DFT results

| crystal | space group | case | theory | result | experimental value |
|---|---|---|---|---|---|
| cubic perovskite BaO3Ti | - | - | GGA-PBE | calculated electronic band gap 1.78 eV | band gap 3.41 eV (thermal gap from high-temperature equilibrium conductivity (above 600 C), conductivity minimum vs PO2) |
| C4NbZr3 | R-3m | (11-20) face, thickness t = 6.6 Å | GGA-PBE | specific surface energy 3.05 J/m² | - |